Calculated properties

Formula & Space group & System & Theory & Remark & Result \\
\hline
MgScTiCSn & Pmmm & uniaxial [010] strain of +0.75% & SOGGA & - & density of states within about 0.2 eV of the Fermi level 0.580 states/eV per atom; energy relative to the unstrained cell 0.523 meV/atom; uniaxial stress, positive in tension 1.389 GPa \\
Hf4PdGa & I422 & - & r2SCAN meta-GGA & - & resistivity from phonons at 300 K (in the basal plane) 169.6 μΩ cm; resistivity from phonons at 300 K (along c) 37.34 μΩ cm; electron-phonon coupling constant λ 0.623; electrons' mean free path at 300 K 2.663 nm \\
RuB (ruthenium boride) & P6₃/mmc & - & DFT (PBEsol) & - & volume 10.0 Å³ per atom \\
Si₄GeC₃ & P4̄3m & +1.6% biaxial strain in (001), no Poisson relaxation & r2SCAN meta-GGA & - & mean distance to the nearest neighbour 2.015 Å; shortest distance from C to its first shell of neighbours 1.986 Å; longest distance from C to its first shell of neighbours 1.990 Å \\
YAgCuSi₂ (yttrium silver copper silicide) & I4̄m2 & - & r2SCAN meta-GGA & - & density 6.177 g/cm³; mean distance to the nearest neighbour 2.535 Å; lattice constant a 4.054 Å; lattice constant c 10.35 Å; mean distance from the Ag site to its 4 nearest neighbours 2.482 Å \\
CaIrRuSi₂ (calcium iridium ruthenium silicide) & I4̄m2 & with the lattice vectors of CaIrRuGe₂ & PET-OMAD-S (machine-learned potential) & without LO-TO splitting & top optical phonon 362 cm⁻¹ \\
Au-Ag compound AuAg₂ & C2/m & -2.25% biaxial strain in (001), no Poisson relaxation & DFT (PBEsol) & - & density of states within about 0.2 eV of the Fermi level 0.258 states/eV per atom; energy relative to the unstrained cell 17.03 meV/atom; mean in-plane stress, positive in tension -7.796 GPa \\
Al3NP2 & P3m1 & at 5 GPa & r2SCAN meta-GGA & - & theoretical band gap 0.64 eV \\